r2SCAN+SOC gives PtAgF6 in R-3 a DOS near E_F (about ±0.4 eV) of 0.674 states/eV per atom.
rVV10 predicts that substitutional selenium on the sulfur site (Se_S) (site 3 of 4) in Nb2MoReS8 in Imm2, No. 44 (1 out of 16) (remark: doubtful: the average over energy may be far from the value at the Fermi level itself, and can even change the other way) has a DOS near E_F (about ±0.4 eV) of 0.537 states/eV per atom.
DFT (r2SCAN) gives AlIn in Pmma, No. 51 a DOS near E_F (about ±0.4 eV) of 0.421 states/eV per atom and a mixing enthalpy (reference states: Al and In, both in space group P63/mmc) of 195.6 meV/atom.
MN15-L gives Ag3AsO4 in P-43n, No. 218 a DOS near E_F (about ±0.4 eV) of 0.216 states/eV per atom.